According to r2SCAN+rVV10, Sr$_{2}$AuAl intermetallic (space group R3m, rhombohedral) has a formation enthalpy of -0.48 eV/atom.

According to r2SCAN+U+rVV10, the silver manganese chloride Ag$_{2}$MnCl$_{6}$ (space group R-3, rhombohedral) has a formation enthalpy of -0.83 eV/atom.

At the r2SCAN level, La$_{6}$TiGe$_{2}$S$_{14}$ (space group P3, trigonal) shows a formation enthalpy of -1.95 eV/atom.

According to r2SCAN, a random mixed crystal of Y$_{0.5}$Zr$_{0.5}$N (space group Fm-3m, cubic) has a formation enthalpy of -1.95 eV/atom.

At the r2SCAN+rVV10 level, a random mixed crystal of Al$_{0.378}$In$_{0.622}$As (space group F-43m, cubic) shows a formation enthalpy of -0.44 eV/atom.

At the r2SCAN level, a random mixed crystal of Y$_{0.25}$Ca$_{0.75}$Mo$_{6}$S$_{8}$ (space group R-3, rhombohedral) shows a formation enthalpy of -1.04 eV/atom.

According to r2SCAN+rVV10, AgHgSbSe$_{2}$ (space group P2$_{1}$/m, monoclinic) has a formation enthalpy of -0.07 eV/atom.

At the r2SCAN+rVV10 level, BaSrAu intermetallic (space group C2/m, monoclinic) shows a formation enthalpy of -0.52 eV/atom.